{"formula": "trigonal TiHfS4", "sg": "P-3m1, No. 164", "xc": "PBE+D3(BJ)", "remark": "doubtful: the gap is so narrow that the bands may be crossed or inverted", "calculated bandgap [eV]": 0.1}
{"formula": "Ba3SeTe2", "sg": "P-6m2", "xc": "GGA-PBEsol", "cell volume per atom [Å³ per atom]": 40}
{"formula": "AgCu2In", "sg": "F-43m", "xc": "MACE-MPA-0 (machine-learned potential)", "formation energy from the elements [eV atom⁻¹]": 0.1}
{"formula": "hexagonal ReZrS2Te2", "sg": "P-6m2, No. 187", "xc": "GGA-PBE", "remark": "doubtful: it includes the strain energy of another functional's geometry", "formation energy from the elements [eV atom⁻¹]": -0.6}
{"formula": "trigonal ZrSiC2", "sg": "P3m1, No. 156", "xc": "PET-OMat-S (machine-learned potential)", "bulk modulus B [GPa]": 155}
{"formula": "zinc blende CdS", "case": "P = 3 GPa", "xc": "GGA-PBE", "H − H_WZ [meV per atom]": 0.910}
{"formula": "Ga6Te3Se2S", "case": "sheet", "xc": "PBE+D3(BJ)", "remark": "doubtful", "CBM depth below vacuum [eV]": 4.2}
{"formula": "orthorhombic CsPbBr3", "sg": "Pnma", "xc": "PBE0@PBE", "calculated bandgap [eV]": 4.5}
{"formula": "rhombohedral Al7Au3La", "sg": "R-3c, No. 167", "xc": "GGA-PBE", "formation energy from the elements [eV atom⁻¹]": -0.5}
{"formula": "rhombohedral RuZrN2", "sg": "R-3m, No. 166", "xc": "GGA-PBEsol", "minimum optical phonon frequency ω_min at the Γ point (imaginary modes negative) [cm-1]": 131.3}
{"formula": "trigonal VTiI6", "sg": "P-31m, No. 162", "case": "uniaxial strain ε = +1% along [0001]", "xc": "r2SCAN+rVV10", "net magnetization [μB per atom]": 0.4}
{"formula": "rhombohedral ZrHfCSe", "sg": "R3m, No. 160", "xc": "SevenNet-0 (machine-learned potential)", "remark": "without LO-TO splitting", "highest Γ-point phonon frequency [cm-1]": 431}